At the r²SCAN+rVV10 level, the reaction Cl* + H* → HCl(g) (recombinative desorption) at two neighbouring rebonded atoms at a step's foot (Si-Cl and Ge-H) on otherwise adsorbate-free Si(001)-(2×1) slab containing rebonded SB steps (surface cell area 4.73 nm²) (remark: a structure isn't fully relaxed; the steps were kept buckled, though a level form with spins is lower in some methods) shows a zero-point energy correction to the reaction energy to the separated products of -0.08 eV. According to r²SCAN+rVV10, the reaction Ta-O + HF → Ta-F + H-O of one molecule with one Ta-O bond in amorphous phase of Ta₂O₅ (for one 1.89 Å Ta–O bond selected for low product energy, attacked Ta coordinated by 6 O, leaving O by 2 Ta, Ta–O–Ta angle 151°) (remark: a learned potential made the glass; other bonds change too; the molecule splits at another bond first; the attacked bond doesn't fully break) has a ZPE(products) − ZPE(free reactant molecule) − ZPE(empty glass) of 0.11 eV. At the r²SCAN+rVV10 level, the etch step *Zr + *OH + HBr(g) → *Zr-Br + H2O(g) (HBr turning OH into H2O) on hydroxylated monoclinic ZrO2(-111), with 2.3 terminal OH, 2.3 bridging OH and 2.3 H2O per nm² (1.33 nm² cell) shows a zero-point contribution to ΔE_rxn from separated reactants to separated products of 0.04 eV. According to r²SCAN+rVV10, the etch step (*NH)2(*O)SiF + HF(g) + H2O(g) → (*NH)2SiF2 + *OH + H2O(g) (HF breaking the Si-O back bond, with H2O as the proton's relay) on amorphous Si₂N₂O surface with 1.7 NH₂/nm², 3.4 OH/nm² and 3.4 NH/nm² (Si site with initial bond lengths Si–F 1.59 Å, Si–O 1.64 Å, Si–N 1.69 and 1.71 Å, 1.64 Å bond cleaved, 1.18 nm² cell) (remark: its edge-sharing tetrahedra may be unusually reactive; one patch of a glass that a learned potential made; one site of one small amorphous model; the surface is metastable, as it has a lower form) has a zero-point contribution to ΔE_rxn from separated reactants to separated products of 0.09 eV. At the r²SCAN+rVV10 level, the ligand transfer F* + AlCl(CH3)2 → Cl* + AlF(CH3)2, which hands Cl to a top In atom (originally bonded to 6 F) on (011̄2) surface of InF₃ (surface unit cell of 1.17 nm²) (remark: other bonds change too) shows a zero-point vibrational energy correction to the overall reaction energy, separated reactants to separated products of 0.00 eV. According to r²SCAN+rVV10, the reaction GaCl3(g) → GaCl2* + Cl* (dissociative adsorption) at two bonded surface atoms (bare Ge and bare Ge) on otherwise hydrogen-covered germanium (110) surface (surface cell area 1.36 nm²) has a zero-point energy correction to the reaction energy from the separated reactants to the product of 0.03 eV. At the r²SCAN+rVV10 level, the ligand transfer F* + Hacac → acac* + HF, which hands acac to a top Al atom (originally bonded to 3 O and 3 F) on fluorinated α-Al₂O₃ (0001) surface with an F coverage of 15.3 nm⁻² (surface unit cell of 1.37 nm²) (remark: a surface atom is also pulled from its site; the product has a lower form) shows a zero-point vibrational energy correction to the overall reaction energy, separated reactants to separated products of -0.11 eV. According to r²SCAN+rVV10, the reaction Cl* + H* → HCl(g) (recombinative desorption) at the two atoms of one dimer (Si-Cl and Si-H) on otherwise clean Si(001)-2×1 with one Sn atom occupying the closest equivalent top site that is not bonded to the site (surface cell area 2.36 nm²) has a zero-point energy correction to the reaction energy to the separated products of -0.08 eV. At the r²SCAN+rVV10 level, the etch step (*Si)SiHCl2 + H(g) → *Si• + SiH2Cl2(g) (H• breaking the last Si-Si back bond) on Si(111) with one H bonded to every outermost Si atom (surface unit cell of 1.15 nm²) shows a zero-point vibrational energy correction to the overall reaction energy, separated reactants to separated products of 0.20 eV. According to r²SCAN+rVV10, the reaction O-H* + O-Si(nPr)(OMe)2* → (O)2Si(nPr)(OMe)* + MeOH (later ligand exchange; following O-H* + Si(nPr)(OMe)3 → O-Si(nPr)(OMe)2* + MeOH; the grafted Si is bonded to one O of the surface) on OH-covered a-SiO₂ with 4.1 OH nm⁻² (surface cell area 1.45 nm²) (remark: one patch of a glass that a learned potential made) has a zero-point energy correction to the reaction energy to the separated products of -0.04 eV. At the r²SCAN+rVV10 level, the etch step *MoOCl2 + *Cl → MoOCl3(g) (the Mo is an adatom, and takes Cl from the terrace) on Mo(110) with 5.4 Cl per nm² on its terrace (1.12 nm² cell) (remark: the open-shell product is less sure) shows a zero-point correction to the reaction energy to the separated products of -0.04 eV. According to r²SCAN+rVV10, the reaction Hf-N + NH3 → Hf-NH2 + H-N of one molecule with one Hf-N bond in amorphous Hf2Si2O5N2 (at one 2.01 Å bond picked for a low transition state and for a low product, with the attacked Hf bonded to 4 O and 2 N, and the leaving N to 2 Si and 1 Hf at angles of 121° and 138° to the bond) (remark: a learned potential made the glass; other bonds change too; the attacked bond doesn't fully break) has a ZPE(products) − ZPE(free reactant molecule) − ZPE(empty glass) of 0.11 eV. According to r²SCAN+rVV10, the reaction Si-H + H2 → Si-H + H2 of one molecule with one Si-H bond in a-Si:H with 10 at.% H (H₁₂Si₁₀₈ model) (at one 1.49 Å bond picked as typical, with the attacked Si bonded to 1 H and 3 Si, and the leaving H to 1 Si) (remark: a learned potential made the glass; some cells of the glass have a lower form; an exchange, so it measures only a rearrangement of the glass) has a ΔE_ZPE for the reaction of the free gas with the empty glass, with the by-product removed to the gas phase of 0.00 eV. At the r²SCAN+rVV10 level, the etch step *PtCl + *Cl → PtCl2(g) (the Pt is an adatom, and takes Cl from the terrace) on Pt(111) with 0.9 Cl/nm² on the terrace (surface unit cell of 1.07 nm²) (remark: its electronic state is in doubt; the open-shell product is less sure) shows a zero-point correction to the reaction energy to the separated products of -0.02 eV. According to r²SCAN+rVV10, the etch step *WOCl + *Cl → WOCl2(g) (the W is an adatom, and takes Cl from the terrace) on W(110) with 3.5 Cl/nm² on the terrace (surface unit cell of 1.13 nm²) (remark: the open-shell product is less sure) has a zero-point correction to the reaction energy to the separated products of -0.04 eV. According to r²SCAN+rVV10, the reaction O-H* + O-Sn(NMe2)3* → (O)2Sn(NMe2)2* + HNMe2 (later ligand exchange; following O-H* + Sn(NMe2)4 → O-Sn(NMe2)3* + HNMe2; the grafted Sn is bonded to two O of the surface) on OH-covered a-InGaZnO₄ with 6.9 OH nm⁻² (surface cell area 1.16 nm²) (remark: one patch of a glass that a learned potential made; other bonds change too) has a zero-point energy correction to the reaction energy to the separated products of 0.01 eV. At the r²SCAN+rVV10 level, the reaction Cu(acac)2 → Cu(acac)* + acac* (dissociative adsorption) on bare Ir(111) surface (surface cell area 1.02 nm²) shows a zero-point energy correction to the reaction energy from the separated reactants to the product of -0.04 eV. At the r²SCAN+rVV10 level, the reaction RuO4 → RuO3* + O* (dissociative adsorption) on bare Ru(0001) surface (surface cell area 1.01 nm²) (remark: a further reaction gives a lower product) shows a zero-point energy correction to the reaction energy from the separated reactants to the product of -0.02 eV. According to r²SCAN+rVV10, the reaction SiH2Cl* + H* → SiH2* + HCl(g) (elimination from an adsorbed fragment; the group's Cl leaves with the other site's H, and its Si atom bonds to that site) at two neighbouring atoms of a step's edge (C-SiH2Cl and C-H) on otherwise H-passivated 4H-SiC(0001) surface with bilayer-high steps (surface cell area 2.62 nm²) (remark: the reference surface relaxed to a lower form) has a zero-point energy correction to the reaction energy to the separated products of -0.18 eV. At the r²SCAN+rVV10 level, the reaction O-Hf(C5H5)(NMe2)2* + H2O → O-Hf(C5H5)(NMe2)(OH)* + HNMe2 (co-reactant's ligand exchange; following O-H* + HfCp(NMe2)3 → O-Hf(C5H5)(NMe2)2* + HNMe2; the grafted Hf is bonded to one O and one OH of the surface) on hydroxylated hexagonal-phase La₂O₃ (0001) (OH coverage = 10.0 nm⁻²) (surface cell area 1.20 nm²) (remark: other bonds change too) shows a zero-point vibrational energy (ZPVE) correction to the reaction energy between separated reactants and separated products of 0.07 eV. According to r²SCAN+rVV10, the reaction Hf(NEtMe)4 → Hf(NEtMe)3* + NEtMe* (dissociative adsorption) on β-Si₃N₄(0001) without adsorbates (surface cell area 1.50 nm²) (remark: other bonds change too) has a zero-point energy correction to the reaction energy from the separated reactants to the product of 0.06 eV. At the r²SCAN+rVV10 level, the ligand transfer O* + CCl4 → O-CCl3* + Cl*, which hands Cl to a top Zn atom (originally bonded to 3 O) on clean (101̄0)-oriented slab of wurtzite ZnO (surface unit cell of 1.34 nm²) (remark: other bonds change too) shows a zero-point energy correction to the reaction energy, from separated reactants to product of 0.04 eV. According to r²SCAN+rVV10, the etch step F2(g) → 2 F (together on 1 S) (F2 breaking its F-F bond) on monolayer MoS2 (surface unit cell of 1.40 nm²) has a zero-point energy correction to the reaction energy, from separated reactants to product of 0.05 eV. At the r²SCAN+rVV10 level, the reaction Si-N + HF → Si-F + H-N of one molecule with one Si-N bond in a-SiOCN containing 11 at.% H (Si₄₀O₄₀N₁₈C₁₀H₁₄ cell) (one representative bond, length 1.72 Å, reacting Si center with 2 O and 2 N neighbors, departing N with 3 Si at 118° and 118° relative to the bond) (remark: the glass is a bond-switching model; the attacked bond doesn't fully break) shows a ZPE(products) − ZPE(free reactant molecule) − ZPE(empty glass) of 0.13 eV. At the r²SCAN+rVV10 level, the reaction O-H* + TaCl5 → O-TaCl4* + HCl (first ligand exchange) on hydroxylated monoclinic HfO2(001), with 7.6 bridging OH per nm² (1.06 nm² cell) (remark: other bonds change too) shows a zero-point vibrational energy (ZPVE) correction to the reaction energy between separated reactants and separated products of -0.09 eV. According to r²SCAN+rVV10, the reaction 2 P (top layer) → P2(g) + a dimer vacancy (desorption of a group V dimer) at the two atoms of one dimer (bare P and bare P) on clean Si(001)-2×1, strained by +3.0% in its plane (2.51 nm² cell) has a zero-point energy correction to the reaction energy to the separated products of -0.08 eV. According to r²SCAN+rVV10, the reaction Si-N + H2S → Si-SH + H-N of one molecule with one Si-N bond in hydrogenated a-SiCN containing 39 atom % H (Si₃₆N₂₂C₂₈H₅₄ supercell) (one scissile bond of 1.77 Å, selected for a low-energy TS, Si under attack linked to 2 N and 2 C, leaving-group N linked to 1 H and 2 Si at 116° and 118° to the scissile bond) (remark: the glass is a bond-switching model; the attacked bond doesn't fully break) has a ZPE(products) − ZPE(free reactant molecule) − ZPE(empty glass) of 0.20 eV. According to r²SCAN+rVV10, the reaction Zr-O + H2O → Zr-OH + H-O of one molecule with one Zr-O bond in amorphous phase of ZrSiO₄ (one typical site with d(Zr–O) = 2.23 Å, CN(attacked Zr) = 7 O, CN(leaving O) = 4 Zr, ∠Zr–O–Zr = 97°, 109° and 140° to this bond) (remark: a learned potential made the glass; other bonds change too; the attacked bond doesn't fully break) has a ZPE(products) − ZPE(free reactant molecule) − ZPE(empty glass) of 0.16 eV. According to r²SCAN+rVV10, the reaction Si-N + HF → Si-F + H-N of one molecule with one Si-N bond in amorphous phase of Si₄O₅N₂ (one representative bond, length 1.73 Å, reacting Si center with 2 O and 2 N neighbors, departing N with 3 Si at 131° and 131° relative to the bond) (remark: a learned potential made the glass; the attacked bond doesn't fully break) has a ZPE(products) − ZPE(free reactant molecule) − ZPE(empty glass) of 0.13 eV. At the r²SCAN+rVV10 level, the ligand transfer F* + BCl3 → Cl* + BFCl2, which hands Cl to a top Al atom (originally bonded to 6 F; already with 1 Cl in place of as many F) on sixfold-coordinated site on the α-AlF₃ (011̄2) surface (surface unit cell of 1.92 nm²) (remark: the ligand ends on another atom) shows a zero-point vibrational energy correction to the overall reaction energy, separated reactants to separated products of 0.01 eV. According to r²SCAN+rVV10, the etch step *TiF2 + HCl(g) → *TiF2-Cl + H (on 1 F) (HCl splitting its H-Cl bond) on fluorinated anatase TiO2(101), with 5.2 terminal F and 5.2 bridging F per nm² (1.16 nm² supercell) (remark: other bonds change too; the product isn't quite the equation's) has a ZPE correction to the reaction energy (separated reactants → product) of 0.08 eV. At the r²SCAN+rVV10 level, the reaction Si-C + HBr → Si-Br + H-C of one molecule with one Si-C bond in amorphous SiBCN with 8% H (modelled as Si28B24N54C8H10) (at one 1.89 Å bond picked for a low transition state and as typical, with the attacked Si bonded to 2 N and 2 C, and the leaving C to 1 B and 3 Si at angles of 81°, 103° and 115° to the bond) (remark: the glass is a bond-switching model; other bonds change too; this glass's gap and easiest reactions may be those of defects; the molecule splits at another bond first) shows a ZPE(products) − ZPE(free reactant molecule) − ZPE(empty glass) of 0.15 eV.